r²SCAN (our DFT code, relaxing) gives a Σ11(113) rhodium grain boundary containing an interstitial nitrogen impurity at site 1 a segregation energy per defect of -0.000708 eV, a boundary energy of 0.487 J/m² and an excess volume of 0.582 Å. r²SCAN (VASP, four layers) gives oxygen on -3%-strained Co_ML/Rh(111) (remark: may be unconverged) a change in work function at 1/4 ML of 0.33 eV. r²SCAN (VASP, relaxed) predicts that N hopping along Si⁰-Si²⁺-CH2(for O) at a Si(110)/SiO2 interface, model A (entry 70: Si-Si 2.40 Å, Si-O-Si 157°) at +4.4% strain with charge -1 has an energy change in the hop of 1.05 eV and a migration barrier of 2.98 eV. PET-MAD (a learned potential) gives oxygen on +3%-strained Be_ML/Ru(0001) a O adsorption energy at 1/4 ML of -6.25 eV, a O adsorption energy from 1/4 to 1/2 ML of -6.50 eV, a O adsorption energy from 1/2 to 1 ML of -6.88 eV and a upright O vibration at 1/4 ML of 399 cm⁻¹. r²SCAN (VASP, relaxed) gives a substitutional arsenic impurity at the a-Ti$_{0.62}$(Si,Ge)0.38-on-Si$_{0.5}$Ge$_{0.5}$ contact (sample 1, atomic plane 4, Si site 2, first shell of 2 Ge and 2 Si) a segregation energy from the bulk of -0.565 eV, a shift of the electron barrier of -0.711 eV and a volume added by the dopant of 2.76 Å³. r²SCAN (VASP) gives oxygen on +6%-strained Tc_ML/Ir/Re(0001) a O adsorption energy at 1/4 ML of -4.10 eV, a O adsorption energy from 1/4 to 1/2 ML of -3.80 eV, a O adsorption energy from 1/2 to 1 ML of -3.27 eV and a upright O vibration at 1/4 ML of 455 cm⁻¹. the mean of r²SCAN and BEEF-vdW predicts that oxygen on Pt(111) at -1% strain has a O adsorption energy at 1/4 ML of -0.955 eV, a O adsorption energy from 1/4 to 1/2 ML of -0.378 eV, a O adsorption energy from 1/2 to 1 ML of 0.8 eV, a change in work function at 1/4 ML of 0.11 eV, a upright O vibration at 1/4 ML of 466 cm⁻¹ and an energy of swapping the top two layers under oxygen of 0.00 eV/atom. LDA (Quantum ESPRESSO, on a learned potential's structure) predicts that a Σ3(112) boundary in molybdenum with one oxygen atom segregated to interstitial position 2 and one replacing the host atom at the small-volume site per 2-fold cell has a segregation energy per defect of -1.54 eV and a boundary energy of -1.40 J/m². a tunnelling model on r²SCAN (VASP, relaxed, spin orbit: False) gives interstitial In in the amorphous film of an a-Ti$_{0.50}$Si$_{0.50}$/Si contact (site 1, 3 Ti and 6 Si neighbors, sample 11) a log10 of the contact resistivity in Ω cm² of -8.60. PET-MAD (a learned potential) predicts that the O-covered Al–Ag–Al(111) surface has a O adsorption energy at 1/4 ML of -5.33 eV, a O adsorption energy from 1/4 to 1/2 ML of -5.78 eV, a O adsorption energy from 1/2 to 1 ML of -6.41 eV and a upright O vibration at 1/4 ML of 404 cm⁻¹. HSE06 (Psi4) predicts that the insertion of SiF2 into Cl3Si-AsH2 has a binding energy of the complex of 4.78 kJ/mol, an insertion barrier of 79.95 kJ/mol and a reaction energy of -124.37 kJ/mol. PET-MAD (a learned potential) gives P migrating along the Si⁰–Si³⁺–O path at the Si(111)/SiO$_{2}$ interface (model A, entry 13, Si–Si distance 2.34 Å, Si–O–Si angle 133°) under -7.0% strain a formation energy relative to the atom in crystalline Si of 2.56 eV and an energy change in the hop of 2.59 eV.